Relaxed structures from a DFT study of these cases:
- Co(CO)3(NO) adsorbed on a full inhibitor layer of aniline (bound by aniline → C6H6N* + ½ H2; 4.5 per nm²) on bare TiN(100)
- the reaction Co(CO)3(NO) → O* + C3CoNO3* at a full inhibitor layer of aniline (bound by aniline → C6H6N* + ½ H2; 4.5 per nm²) on bare TiN(100)
- the reaction Co(CO)3(NO) → Co(CO)3* + NO* at a full inhibitor layer of aniline (bound by aniline → C6H6N* + ½ H2; 4.5 per nm²) on bare TiN(100)
- the reaction [C6H6N]* + Co(CO)3(NO) → [C6H6N]Co(CO)2(NO)* + CO at a full inhibitor layer of aniline (bound by aniline → C6H6N* + ½ H2; 4.5 per nm²) on bare TiN(100)
- Co(CO)3(NO) adsorbed on a full inhibitor layer of aniline (bound by aniline → C6H6N* + ½ H2; 4.5 per nm²), less one molecule per cell, on bare TiN(100)
- the reaction Co(CO)3(NO) → O* + C3CoNO3* at a full inhibitor layer of aniline (bound by aniline → C6H6N* + ½ H2; 4.5 per nm²), less one molecule per cell, on bare TiN(100)

They can include metastable forms and reference structures, such as a clean host or a free molecule. Learned potentials proposed many of the starting structures, and made any amorphous part.

A slab (C45CoH42N88O4Ti80), relaxed in r2SCAN+rVV10 with the first 80 atoms held:
260
Lattice="13.3585 0 0 0 13.3585 0 0 0 27.5" pbc="T T F"
N 0 0 6
N 6.679 0 6
Ti 4.676 0.668 6
Ti 11.355 0.668 6
N 2.672 1.336 6
N 9.351 1.336 6
Ti 0.668 2.004 6
Ti 7.347 2.004 6
N 5.343 2.672 6
N 12.023 2.672 6
Ti 3.34 3.34 6
Ti 10.019 3.34 6
N 1.336 4.008 6
N 8.015 4.008 6
Ti 6.011 4.676 6
Ti 12.691 4.676 6
N 4.008 5.343 6
N 10.687 5.343 6
Ti 2.004 6.011 6
Ti 8.683 6.011 6
N 0 6.679 6
N 6.679 6.679 6
Ti 4.676 7.347 6
Ti 11.355 7.347 6
N 2.672 8.015 6
N 9.351 8.015 6
Ti 0.668 8.683 6
Ti 7.347 8.683 6
N 5.343 9.351 6
N 12.023 9.351 6
Ti 3.34 10.019 6
Ti 10.019 10.019 6
N 1.336 10.687 6
N 8.015 10.687 6
Ti 6.011 11.355 6
Ti 12.691 11.355 6
N 4.008 12.023 6
N 10.687 12.023 6
Ti 2.004 12.691 6
Ti 8.683 12.691 6
Ti 0 0 8.112
Ti 6.679 0 8.112
N 4.676 0.668 8.112
N 11.355 0.668 8.112
Ti 2.672 1.336 8.112
Ti 9.351 1.336 8.112
N 0.668 2.004 8.112
N 7.347 2.004 8.112
Ti 5.343 2.672 8.112
Ti 12.023 2.672 8.112
N 3.34 3.34 8.112
N 10.019 3.34 8.112
Ti 1.336 4.008 8.112
Ti 8.015 4.008 8.112
N 6.011 4.676 8.112
N 12.691 4.676 8.112
Ti 4.008 5.343 8.112
Ti 10.687 5.343 8.112
N 2.004 6.011 8.112
N 8.683 6.011 8.112
Ti 0 6.679 8.112
Ti 6.679 6.679 8.112
N 4.676 7.347 8.112
N 11.355 7.347 8.112
Ti 2.672 8.015 8.112
Ti 9.351 8.015 8.112
N 0.668 8.683 8.112
N 7.347 8.683 8.112
Ti 5.343 9.351 8.112
Ti 12.023 9.351 8.112
N 3.34 10.019 8.112
N 10.019 10.019 8.112
Ti 1.336 10.687 8.112
Ti 8.015 10.687 8.112
N 6.011 11.355 8.112
N 12.691 11.355 8.112
Ti 4.008 12.023 8.112
Ti 10.687 12.023 8.112
N 2.004 12.691 8.112
N 8.683 12.691 8.112
Ti 4.698 0.653 10.222
Ti 11.395 0.656 10.221
N 9.352 1.331 10.247
Ti 0.648 2.019 10.235
Ti 7.344 2.013 10.224
N 5.336 2.678 10.237
Ti 3.311 3.347 10.226
Ti 10.018 3.346 10.237
Ti 6.057 4.684 10.227
Ti 12.719 4.665 10.235
N 4.006 5.342 10.246
Ti 1.954 6.005 10.216
Ti 8.641 5.991 10.225
Ti 4.703 7.328 10.215
Ti 11.388 7.335 10.23
N 2.675 8.009 10.233
N 9.36 8.005 10.241
Ti 0.659 8.687 10.234
Ti 7.353 8.685 10.221
N 5.341 9.358 10.236
Ti 3.319 10.034 10.213
Ti 10.006 10.037 10.227
N 1.343 10.682 10.246
Ti 6.054 11.372 10.225
Ti 12.717 11.35 10.234
N 4.005 12.026 10.25
Ti 1.955 12.696 10.229
Ti 8.655 12.675 10.225
N 6.681 0.008 10.257
N 13.355 0.005 10.26
N 2.668 1.332 10.252
N 12.017 2.675 10.267
N 1.337 4.006 10.253
N 8.024 3.999 10.257
N 10.688 5.343 10.257
N 6.68 6.684 10.253
N 13.354 6.678 10.264
N 12.017 9.351 10.256
N 8.02 10.681 10.252
N 10.687 12.023 10.274
N 11.283 0.67 12.2
Ti 9.35 1.344 12.229
Ti 5.349 2.667 12.216
Ti 10.677 5.336 12.247
Ti 4.006 5.354 12.236
Ti 2.667 8.019 12.216
Ti 9.344 8.016 12.226
Ti 5.348 9.341 12.216
N 12.718 11.319 12.233
Ti 4.012 12.03 12.238
N 4.643 0.671 12.316
Ti 2.651 1.33 12.269
N 0.698 2.024 12.268
N 7.353 2.011 12.336
N 3.368 3.343 12.314
N 6.007 4.679 12.33
N 2.02 6.017 12.323
N 8.69 6.017 12.325
N 11.324 7.339 12.333
N 4.644 7.351 12.316
N 0.685 8.684 12.332
N 7.351 8.675 12.304
Ti 12.042 9.349 12.312
N 3.373 10.01 12.315
N 10.026 10.014 12.319
N 6.005 11.362 12.339
N 2.011 12.703 12.34
N 8.69 12.688 12.331
N 10.026 3.331 12.359
N 12.679 4.675 12.361
Ti 10.669 12.024 12.354
Ti 12.049 2.636 12.53
Ti 1.383 4.018 12.531
Ti 6.644 6.681 12.493
Ti 13.335 6.673 12.55
Ti 1.397 10.702 12.497
Ti 8.031 10.664 12.539
Ti 6.657 13.354 12.525
Ti 13.271 0.001 12.602
Ti 8.034 4.001 12.606
N 12.715 0.766 14.223
H 3.264 1.958 14.276
O 12.209 2.002 14.338
H 9.561 8.339 14.423
H 2.808 8.476 14.437
N 6.554 0.224 14.476
N 1.453 3.943 14.481
N 8.024 4.161 14.536
H 4.937 4.704 14.528
N 6.512 6.884 14.461
N 13.293 6.881 14.484
O 12.035 9.781 14.512
N 8.025 10.568 14.477
N 1.544 10.858 14.461
H 5.209 11.267 14.607
H 7.572 5.07 14.679
H 0.473 7.718 14.702
C 11.976 10.943 14.74
H 7.104 1.035 14.755
H 11.872 4.616 14.814
H 7.12 7.64 14.774
H 7.612 11.435 14.817
H 1.212 11.764 14.791
H 0.975 4.726 14.923
H 9.584 2.036 14.994
Co 11.771 12.615 15.021
C 2.534 1.844 15.081
C 10.065 12.897 15.197
C 1.671 2.922 15.371
C 9.12 8.592 15.387
C 2.425 8.794 15.405
C 4.964 5.278 15.452
C 5.755 6.442 15.522
C 8.401 9.791 15.542
C 1.803 10.049 15.534
C 5.27 11.809 15.546
C 12.648 6.465 15.626
O 8.996 12.884 15.635
C 5.965 13.034 15.592
C 11.932 5.258 15.689
H 3.367 13.337 15.727
C 8.353 3.624 15.764
C 9.147 2.477 15.885
C 2.687 0.785 15.969
H 9.933 6.837 16.295
H 3.122 7.014 16.348
H 3.791 3.838 16.515
C 9.401 7.764 16.461
C 2.668 7.983 16.5
C 1.037 2.919 16.629
C 4.358 4.757 16.589
H 4.254 10.28 16.646
C 4.746 11.243 16.701
C 12.198 12.856 16.706
C 6.08 0.318 16.841
C 5.838 7.099 16.768
C 12.741 7.24 16.799
H 6.419 8.012 16.838
H 13.24 8.2 16.75
C 1.466 10.458 16.842
H 6.616 1.261 16.898
H 0.395 3.752 16.888
H 10.893 3.867 16.928
C 11.401 4.819 16.895
H 7.319 5.145 16.888
C 8.064 10.167 16.861
C 7.907 4.24 16.951
H 7.548 11.106 17.021
H 1.002 11.427 16.973
C 9.463 1.963 17.136
C 2.009 0.778 17.178
H 10.104 1.097 17.21
C 1.202 1.867 17.507
C 9.02 8.132 17.745
C 4.502 5.387 17.821
C 2.333 8.409 17.78
O 12.369 12.902 17.842
C 5.239 6.568 17.895
C 8.377 9.353 17.936
C 1.737 9.658 17.938
C 4.869 11.891 17.924
H 2.139 13.313 17.868
C 12.212 6.791 17.994
C 5.536 13.113 17.981
C 11.548 5.568 18.056
C 8.213 3.711 18.191
C 8.991 2.562 18.296
H 0.683 1.886 18.458
H 9.243 7.482 18.582
H 2.523 7.77 18.632
H 4.041 4.963 18.704
H 5.346 7.086 18.841
H 4.454 11.444 18.819
H 5.638 0.276 18.926
H 12.31 7.408 18.88
H 8.1 9.673 18.934
H 1.466 10.012 18.927
H 11.137 5.203 18.989
H 7.843 4.21 19.08
H 9.242 2.147 19.265

A slab (C45CoH42N88O4Ti80), relaxed in r2SCAN+rVV10 with the first 80 atoms held:
260
Lattice="13.3585 0 0 0 13.3585 0 0 0 27.5" pbc="T T F"
N 0 0 6
N 6.679 0 6
Ti 4.676 0.668 6
Ti 11.355 0.668 6
N 2.672 1.336 6
N 9.351 1.336 6
Ti 0.668 2.004 6
Ti 7.347 2.004 6
N 5.343 2.672 6
N 12.023 2.672 6
Ti 3.34 3.34 6
Ti 10.019 3.34 6
N 1.336 4.008 6
N 8.015 4.008 6
Ti 6.011 4.676 6
Ti 12.691 4.676 6
N 4.008 5.343 6
N 10.687 5.343 6
Ti 2.004 6.011 6
Ti 8.683 6.011 6
N 0 6.679 6
N 6.679 6.679 6
Ti 4.676 7.347 6
Ti 11.355 7.347 6
N 2.672 8.015 6
N 9.351 8.015 6
Ti 0.668 8.683 6
Ti 7.347 8.683 6
N 5.343 9.351 6
N 12.023 9.351 6
Ti 3.34 10.019 6
Ti 10.019 10.019 6
N 1.336 10.687 6
N 8.015 10.687 6
Ti 6.011 11.355 6
Ti 12.691 11.355 6
N 4.008 12.023 6
N 10.687 12.023 6
Ti 2.004 12.691 6
Ti 8.683 12.691 6
Ti 0 0 8.112
Ti 6.679 0 8.112
N 4.676 0.668 8.112
N 11.355 0.668 8.112
Ti 2.672 1.336 8.112
Ti 9.351 1.336 8.112
N 0.668 2.004 8.112
N 7.347 2.004 8.112
Ti 5.343 2.672 8.112
Ti 12.023 2.672 8.112
N 3.34 3.34 8.112
N 10.019 3.34 8.112
Ti 1.336 4.008 8.112
Ti 8.015 4.008 8.112
N 6.011 4.676 8.112
N 12.691 4.676 8.112
Ti 4.008 5.343 8.112
Ti 10.687 5.343 8.112
N 2.004 6.011 8.112
N 8.683 6.011 8.112
Ti 0 6.679 8.112
Ti 6.679 6.679 8.112
N 4.676 7.347 8.112
N 11.355 7.347 8.112
Ti 2.672 8.015 8.112
Ti 9.351 8.015 8.112
N 0.668 8.683 8.112
N 7.347 8.683 8.112
Ti 5.343 9.351 8.112
Ti 12.023 9.351 8.112
N 3.34 10.019 8.112
N 10.019 10.019 8.112
Ti 1.336 10.687 8.112
Ti 8.015 10.687 8.112
N 6.011 11.355 8.112
N 12.691 11.355 8.112
Ti 4.008 12.023 8.112
Ti 10.687 12.023 8.112
N 2.004 12.691 8.112
N 8.683 12.691 8.112
Ti 4.708 0.654 10.21
Ti 11.359 0.663 10.239
N 2.673 1.336 10.244
Ti 0.63 2.048 10.23
Ti 7.363 2.018 10.237
N 5.342 2.679 10.238
N 12.015 2.67 10.226
Ti 10.037 3.341 10.243
Ti 3.318 3.355 10.219
N 8.022 4.003 10.248
Ti 6.05 4.687 10.223
Ti 12.709 4.656 10.246
N 4.002 5.343 10.249
Ti 1.948 5.998 10.219
Ti 8.631 5.989 10.21
Ti 4.702 7.324 10.216
Ti 11.389 7.337 10.219
N 2.674 8.003 10.234
N 9.358 8.012 10.245
Ti 0.662 8.688 10.225
Ti 7.349 8.688 10.22
N 12.013 9.343 10.248
N 5.34 9.358 10.239
Ti 3.318 10.028 10.217
Ti 10.01 10.058 10.232
N 1.346 10.676 10.238
Ti 12.713 11.332 10.224
Ti 6.051 11.374 10.231
N 4.016 12.021 10.243
Ti 1.996 12.667 10.2
Ti 8.666 12.672 10.248
N 0.005 0.007 10.254
N 6.686 0.008 10.261
N 9.355 1.33 10.25
N 1.334 4.007 10.259
N 10.683 5.35 10.252
N 6.676 6.687 10.251
N 13.351 6.677 10.26
N 8.017 10.685 10.256
N 10.688 12.026 10.273
Ti 2.703 1.357 12.228
Ti 9.271 1.381 12.236
Ti 5.356 2.664 12.223
Ti 4.001 5.34 12.243
Ti 10.665 5.368 12.235
Ti 2.668 8.01 12.215
Ti 9.33 8.018 12.226
Ti 5.345 9.343 12.221
N 12.76 11.273 12.215
Ti 3.999 12.029 12.238
N 4.645 0.668 12.313
N 0.691 1.99 12.309
N 7.341 2.023 12.347
N 3.364 3.329 12.34
N 9.991 3.364 12.318
N 6.005 4.685 12.32
N 12.668 4.723 12.344
N 2.016 6.016 12.326
N 8.681 6.026 12.325
N 11.319 7.344 12.324
N 4.636 7.35 12.312
N 0.688 8.678 12.319
N 7.343 8.673 12.304
Ti 12.033 9.334 12.311
N 3.361 10.01 12.336
N 10.006 10.005 12.311
N 6.003 11.364 12.344
N 2.008 12.708 12.326
N 8.69 12.696 12.335
Ti 0.058 13.35 12.3
N 11.273 0.74 12.43
Ti 1.384 4.008 12.529
Ti 6.64 6.685 12.496
Ti 1.371 10.663 12.522
Ti 10.722 12.009 12.461
Ti 6.631 13.352 12.531
Ti 8.031 4.033 12.62
Ti 13.333 6.68 12.573
Ti 8.015 10.664 12.558
Ti 12.023 2.743 12.815
N 11.857 13.354 13.473
H 2.104 1.42 14.372
O 11.935 2.674 14.438
H 9.568 8.42 14.426
N 6.533 0.287 14.475
N 1.39 4.022 14.475
N 8.057 4.15 14.542
H 5.059 4.586 14.478
N 6.487 6.858 14.458
N 13.304 6.951 14.494
H 2.769 8.491 14.464
O 11.878 9.57 14.513
N 7.904 10.54 14.496
N 1.373 10.789 14.481
H 5.079 11.399 14.614
H 7.609 5.061 14.688
H 0.455 7.816 14.672
C 11.623 10.718 14.716
H 7.109 1.079 14.755
H 1.085 4.938 14.805
H 7.057 7.636 14.788
H 7.42 11.365 14.848
H 0.84 11.602 14.794
H 11.947 4.68 14.893
H 9.601 1.986 15.022
Co 11.299 12.358 15.013
C 2.029 1.848 15.369
C 5.041 5.14 15.412
C 9.062 8.588 15.377
C 2.412 8.811 15.442
C 1.583 3.172 15.533
C 5.751 6.352 15.508
C 8.255 9.726 15.547
C 5.101 11.984 15.531
C 1.717 10.027 15.567
C 9.698 12.646 15.629
C 5.836 13.183 15.569
C 11.993 5.345 15.745
C 12.676 6.563 15.661
C 8.414 3.63 15.773
C 9.189 2.471 15.903
O 8.712 12.722 16.219
H 2.675 0.024 16.282
H 9.98 6.868 16.257
C 2.31 1.031 16.45
H 3.999 3.586 16.447
H 3.197 7.069 16.39
C 9.369 7.743 16.432
C 12.2 12.953 16.401
C 4.481 4.551 16.537
C 2.707 8.021 16.54
H 4.04 10.5 16.646
H 13.238 8.333 16.748
C 4.536 11.46 16.686
C 5.91 0.513 16.797
H 6.475 1.44 16.846
C 5.788 6.987 16.765
C 12.763 7.364 16.814
C 1.377 3.618 16.854
H 7.44 5.204 16.873
H 6.3 7.937 16.852
C 7.82 10.01 16.86
C 1.386 10.439 16.876
H 11.022 3.932 17.004
C 8.011 4.29 16.95
H 1.02 4.63 17.013
C 11.491 4.903 16.96
H 7.215 10.89 17.03
H 0.876 11.384 17.012
H 10.192 1.145 17.245
C 9.544 2.004 17.162
O 12.685 13.292 17.387
C 2.123 1.502 17.745
C 8.921 8.037 17.714
C 4.571 5.167 17.78
C 2.377 8.448 17.821
C 1.637 2.793 17.933
C 5.22 6.396 17.88
C 8.168 9.19 17.919
C 4.64 12.137 17.895
C 5.32 13.354 17.935
C 12.249 6.919 18.019
C 1.725 9.67 17.976
C 11.624 5.678 18.107
C 8.339 3.795 18.198
C 9.11 2.643 18.316
H 9.175 7.381 18.537
H 2.334 0.859 18.59
H 4.141 4.691 18.653
H 2.611 7.829 18.677
H 5.289 6.902 18.836
H 4.199 11.718 18.791
H 5.404 0.543 18.867
H 1.463 3.166 18.936
H 12.336 7.553 18.895
H 7.825 9.448 18.915
H 1.46 10.024 18.966
H 8 4.326 19.081
H 11.237 5.318 19.053
H 9.392 2.26 19.289

A slab (C45CoH42N88O4Ti80), relaxed in r2SCAN+rVV10 with the first 80 atoms held:
260
Lattice="13.3585 0 0 0 13.3585 0 0 0 27.5" pbc="T T F"
N 0 0 6
N 6.679 0 6
Ti 4.676 0.668 6
Ti 11.355 0.668 6
N 2.672 1.336 6
N 9.351 1.336 6
Ti 0.668 2.004 6
Ti 7.347 2.004 6
N 5.343 2.672 6
N 12.023 2.672 6
Ti 3.34 3.34 6
Ti 10.019 3.34 6
N 1.336 4.008 6
N 8.015 4.008 6
Ti 6.011 4.676 6
Ti 12.691 4.676 6
N 4.008 5.343 6
N 10.687 5.343 6
Ti 2.004 6.011 6
Ti 8.683 6.011 6
N 0 6.679 6
N 6.679 6.679 6
Ti 4.676 7.347 6
Ti 11.355 7.347 6
N 2.672 8.015 6
N 9.351 8.015 6
Ti 0.668 8.683 6
Ti 7.347 8.683 6
N 5.343 9.351 6
N 12.023 9.351 6
Ti 3.34 10.019 6
Ti 10.019 10.019 6
N 1.336 10.687 6
N 8.015 10.687 6
Ti 6.011 11.355 6
Ti 12.691 11.355 6
N 4.008 12.023 6
N 10.687 12.023 6
Ti 2.004 12.691 6
Ti 8.683 12.691 6
Ti 0 0 8.112
Ti 6.679 0 8.112
N 4.676 0.668 8.112
N 11.355 0.668 8.112
Ti 2.672 1.336 8.112
Ti 9.351 1.336 8.112
N 0.668 2.004 8.112
N 7.347 2.004 8.112
Ti 5.343 2.672 8.112
Ti 12.023 2.672 8.112
N 3.34 3.34 8.112
N 10.019 3.34 8.112
Ti 1.336 4.008 8.112
Ti 8.015 4.008 8.112
N 6.011 4.676 8.112
N 12.691 4.676 8.112
Ti 4.008 5.343 8.112
Ti 10.687 5.343 8.112
N 2.004 6.011 8.112
N 8.683 6.011 8.112
Ti 0 6.679 8.112
Ti 6.679 6.679 8.112
N 4.676 7.347 8.112
N 11.355 7.347 8.112
Ti 2.672 8.015 8.112
Ti 9.351 8.015 8.112
N 0.668 8.683 8.112
N 7.347 8.683 8.112
Ti 5.343 9.351 8.112
Ti 12.023 9.351 8.112
N 3.34 10.019 8.112
N 10.019 10.019 8.112
Ti 1.336 10.687 8.112
Ti 8.015 10.687 8.112
N 6.011 11.355 8.112
N 12.691 11.355 8.112
Ti 4.008 12.023 8.112
Ti 10.687 12.023 8.112
N 2.004 12.691 8.112
N 8.683 12.691 8.112
Ti 4.698 0.657 10.218
Ti 11.361 0.664 10.244
Ti 0.634 2.042 10.235
Ti 7.363 2.013 10.238
N 5.342 2.678 10.234
N 12.016 2.67 10.228
Ti 3.316 3.345 10.221
Ti 10.035 3.339 10.244
N 8.022 4.002 10.249
Ti 6.051 4.687 10.22
Ti 12.709 4.657 10.243
N 4.004 5.343 10.245
Ti 1.95 6.004 10.216
Ti 8.632 5.989 10.21
Ti 4.704 7.328 10.214
Ti 11.391 7.337 10.218
N 2.675 8.005 10.232
N 9.358 8.012 10.244
Ti 0.662 8.686 10.226
Ti 7.35 8.688 10.22
N 12.014 9.343 10.246
N 5.34 9.36 10.237
Ti 3.317 10.029 10.216
Ti 10.01 10.058 10.231
N 1.346 10.678 10.237
Ti 12.714 11.332 10.223
Ti 6.052 11.376 10.23
N 4.014 12.022 10.245
Ti 1.996 12.678 10.205
N 0.003 0.007 10.258
N 6.684 0.008 10.26
N 2.669 1.335 10.25
N 9.357 1.33 10.252
N 1.334 4.008 10.257
N 10.683 5.349 10.251
N 6.678 6.687 10.25
N 13.352 6.677 10.258
N 8.018 10.685 10.255
N 10.69 12.027 10.274
Ti 8.67 12.672 10.251
Ti 9.273 1.382 12.24
Ti 5.357 2.663 12.216
Ti 4.009 5.35 12.237
Ti 10.662 5.368 12.233
Ti 2.666 8.011 12.214
Ti 9.33 8.018 12.225
Ti 5.347 9.343 12.218
N 12.757 11.276 12.214
Ti 4 12.03 12.237
N 4.646 0.669 12.322
Ti 2.679 1.351 12.272
N 0.689 1.989 12.306
N 7.34 2.016 12.348
N 3.37 3.343 12.318
N 9.99 3.366 12.323
N 6.005 4.684 12.317
N 12.675 4.726 12.343
N 2.018 6.021 12.327
N 8.681 6.027 12.33
N 11.323 7.342 12.323
N 4.64 7.353 12.311
N 0.688 8.68 12.321
N 7.344 8.675 12.306
Ti 12.038 9.329 12.307
N 3.363 10.011 12.33
N 10.006 10.001 12.304
N 6.004 11.363 12.341
N 2.005 12.703 12.326
N 8.693 12.694 12.332
Ti 0.05 13.35 12.314
N 11.279 0.736 12.448
Ti 1.398 4.024 12.498
Ti 6.64 6.685 12.496
Ti 1.374 10.67 12.518
Ti 10.73 12.006 12.463
Ti 6.636 13.347 12.532
Ti 8.024 4.033 12.615
Ti 13.332 6.674 12.586
Ti 8.021 10.662 12.556
Ti 12.034 2.752 12.808
N 11.854 13.352 13.5
H 3.201 1.927 14.282
O 11.949 2.704 14.433
H 9.547 8.382 14.426
H 2.764 8.493 14.446
N 6.554 0.239 14.482
N 1.409 3.931 14.451
N 7.994 4.123 14.539
H 4.867 4.66 14.45
N 6.472 6.833 14.461
N 13.293 6.923 14.503
O 11.87 9.547 14.504
N 7.935 10.542 14.494
N 1.393 10.81 14.475
H 5.187 11.295 14.613
H 7.499 5.005 14.702
H 0.487 7.763 14.68
C 11.6 10.696 14.682
H 7.107 1.046 14.768
H 7.092 7.565 14.808
H 7.48 11.383 14.846
H 0.921 11.655 14.797
H 0.908 4.704 14.886
H 11.838 4.706 14.942
C 2.425 1.802 15.044
H 9.72 2.101 14.962
Co 11.273 12.324 15.027
C 1.577 2.896 15.327
C 4.889 5.215 15.386
C 9.044 8.563 15.376
C 2.405 8.812 15.422
C 5.696 6.363 15.498
C 8.265 9.72 15.545
C 5.191 11.873 15.533
C 1.728 10.037 15.553
C 9.677 12.647 15.639
C 5.882 13.099 15.576
C 12.646 6.576 15.672
H 3.217 13.28 15.701
C 8.352 3.573 15.756
C 11.915 5.387 15.781
C 2.545 0.737 15.932
C 9.234 2.49 15.853
H 9.917 6.822 16.252
O 8.713 12.732 16.262
H 3.68 3.764 16.392
H 3.165 7.059 16.362
C 9.329 7.711 16.43
C 4.261 4.67 16.5
C 2.692 8.017 16.518
C 12.065 12.71 16.539
C 0.913 2.894 16.57
H 4.141 10.369 16.633
H 13.254 8.354 16.719
C 4.617 11.339 16.68
C 5.923 0.43 16.804
H 0.271 3.731 16.813
C 5.776 6.976 16.765
C 12.75 7.401 16.807
H 6.461 1.372 16.859
H 7.188 4.978 16.902
H 6.362 7.88 16.867
C 7.839 10.013 16.859
C 1.404 10.446 16.863
C 7.853 4.128 16.951
C 11.39 4.997 17.006
H 7.258 10.908 17.033
H 0.897 11.392 16.998
C 1.853 0.743 17.131
H 10.346 1.213 17.149
C 9.612 2.003 17.096
H 10.871 4.052 17.07
C 1.055 1.842 17.45
O 12.405 12.847 17.632
C 8.887 8.013 17.712
C 4.402 5.256 17.753
C 2.37 8.443 17.801
H 1.96 13.277 17.823
C 5.16 6.419 17.871
C 8.164 9.184 17.918
C 4.678 12.026 17.885
C 5.327 13.259 17.933
C 12.22 7.005 18.021
C 1.734 9.671 17.961
C 11.554 5.787 18.137
C 8.207 3.609 18.183
C 9.093 2.539 18.268
H 0.52 1.865 18.393
H 9.122 7.347 18.533
H 3.924 4.812 18.617
H 2.596 7.816 18.654
H 5.269 6.906 18.834
H 4.227 11.602 18.774
H 5.378 0.453 18.864
H 12.326 7.658 18.88
H 7.826 9.449 18.914
H 1.47 10.024 18.952
H 7.797 4.058 19.081
H 11.151 5.463 19.089
H 9.394 2.141 19.229
